{"formula": "β-HgI2O6", "xc": "r2SCAN, of the electrons alone, at long wavelengths", "refractive index (RI)": 2.071, "optical birefringence": 0.322}